First-principles data

crystal; space group; method; calculated bandgap [eV]
Pb2CuMgO4; P4/mmm, No. 123; GGA-PBE; 0.00